Simulation summary

Calculations on a dangling bond of Ge3≡Ge• type near the Ge(001)/SiO₂ interface (1.1 Å into the Ge from interface 2, total charge +1, reaction: Ge-H + H on an anion → bare Ge + H2) with HISS (remark: one path at one site in one model; the reactants have a lower arrangement; not checked against measurements) yield an energy of the reaction's starting structure, taking an isolated uncharged dangling bond plus free H₂ plus a hole at the germanium valence-band top as zero of -0.45 eV.